formula & space group & system & theory & remark & surface energy [J/m²] & measured \\
\hline
Cs2PdC2 & P-3m1 & (11-20) surface, 11.5 Å film & GGA-PBE & - & 0.22 & - \\
(010)-oriented tantalum pentoxide surface & Pmmn & 19.5-Å-thick slab & GGA-PBEsol & - & 0.77 & - \\
(10-10)-oriented wurtzite zinc selenide surface & - & 10.3-Å-thick slab & MACE-MPA-0 (machine-learned potential) & - & 0.29 & ZnSe (F-43m): surface energy 0.6 J/m² ((110) face, fracture energy, fracture experiments) \\
(001)-oriented lithium aluminate surface & P4$_{1}$2$_{1}$2 & 9.4-Å-thick slab & PBE+D3(BJ) & doubtful: it includes the strain energy of another functional's geometry & 1.87 & - \\
wurtzite AlP & P63mc & (11-20) surface, 3.9 Å film & DFT-LDA & - & 0.93 & - \\
(100)-oriented MnPV surface & P4/nmm & 3.5-Å-thick slab & MACE-MPA-0 (machine-learned potential) & - & 1.89 & - \\
(0001)-oriented hcp copper surface & P6$_{3}$/mmc & 10.3-Å-thick slab & PET-OMat-S (machine-learned potential) & - & 1.40 & Cu (Fm-3m): mean surface energy 1.67 J/m² (solid-vapour, used for boundary data at 1065 C) \\
(110)-oriented Pb$_{2}$SSe surface & P4/mmm & 12.2-Å-thick slab & r2SCAN meta-GGA & doubtful: it includes the strain energy of another functional's geometry & 0.21 & - \\
(010)-oriented tin monosulfide surface & Pnma & 8.0-Å-thick slab & revTPSS & doubtful: it includes the strain energy of another functional's geometry & 0.38 & - \\
(110)-oriented bcc tantalum surface & - & 21.1-Å-thick slab & PW91 & doubtful: it includes the strain energy of another functional's geometry & 2.26 & Ta (bcc, Im-3m): mean surface energy 2.8 J/m² \\
(11-20)-oriented AlCNbTi surface & P-6m2 & 4.6-Å-thick slab & r2SCAN meta-GGA & - & 2.64 & - \\
AlBN2 & Cm & (010) surface, 5.4 Å film & optB88-vdW & doubtful: it includes the strain energy of another functional's geometry & 1.82 & - \\
(010)-oriented CrB-type GeY surface & - & 16.1-Å-thick slab & SevenNet-l3i5 (machine-learned potential) & - & 0.67 & - \\
KYS2 & R-3m & (11-20) surface, 6.1 Å film & AM05 & - & 0.79 & - \\
(11-20)-oriented B$_{2}$NP surface & R3m & 4.3-Å-thick slab & DFT-LDA & doubtful: it includes the strain energy of another functional's geometry & 1.30 & - \\
(100)-oriented HfN$_{4}$Nb$_{3}$ surface & Imm2 & 7.5-Å-thick slab & r2SCAN meta-GGA & doubtful: it includes the strain energy of another functional's geometry & 2.66 & - \\
(11-20)-oriented CdMg$_{2}$O$_{4}$Zn surface & P3m1 & 8.4-Å-thick slab & MACE-MPA-0 (machine-learned potential) & - & 0.95 & - \\
thortveitite-type Mg2As2O7 & C2/m & (110) surface, 10.3 Å film & GGA-PBE & - & 0.42 & - \\
(110)-oriented L10 CuNi surface & P4/mmm & 7.0-Å-thick slab & MEAM (force field) & - & 1.57 & - \\
(10-10)-oriented CoMnS$_{2}$ surface & P-3m1 & 11.3-Å-thick slab & PET-OMat-S (machine-learned potential) & - & 0.53 & - \\
(010)-oriented AsNb$_{2}$P surface & Pc & 14.3-Å-thick slab & GGA-PBE & doubtful: it includes the strain energy of another functional's geometry & 1.81 & - \\
(10-10)-oriented Bi$_{2}$Nb$_{3}$Ti$_{3}$ surface & R32 & 6.5-Å-thick slab & r2SCAN meta-GGA & doubtful: it includes the strain energy of another functional's geometry & 1.57 & - \\
(10-10)-oriented w-boron nitride surface & - & 6.6-Å-thick slab & r2SCAN meta-GGA & - & -0.44 & - \\
Li3As & Fm-3m & (110) surface, 15.2 Å film & GGA-PBE & - & 0.65 & - \\
(110)-oriented anatase-type tin dioxide surface & - & 4.3-Å-thick slab & GGA-PBE & doubtful: it includes the strain energy of another functional's geometry & 1.47 & - \\
(010)-oriented AlGa$_{3}$N$_{3}$P surface & Cm & 8.3-Å-thick slab & DFT-LDA & doubtful: it includes the strain energy of another functional's geometry & 1.02 & - \\
L12 Ni3Pd & Pm-3m & (111) surface, 6.3 Å film & MACE-MPA-0 (machine-learned potential) & - & 1.84 & - \\
(010)-oriented MgO$_{3}$Zn$_{2}$ surface & Imm2 & 19.4-Å-thick slab & GGA-PBEsol & - & 1.07 & - \\
(11-20)-oriented CSi$_{3}$ surface & R3m & 8.2-Å-thick slab & PET-OMat-S (machine-learned potential) & - & 0.85 & - \\
(110)-oriented L10 NiPt surface & - & 9.5-Å-thick slab & GGA-PBE & doubtful: it includes the strain energy of another functional's geometry & 2.31 & - \\
(10-10)-oriented InY$_{2}$ surface & P6$_{3}$/mmc & 9.2-Å-thick slab & GGA-PBEsol & - & 1.19 & - \\
(110)-oriented GeRu$_{2}$Zn surface & P4/mmm & 8.4-Å-thick slab & vdW-DF-cx & doubtful: it includes the strain energy of another functional's geometry & 2.04 & - \\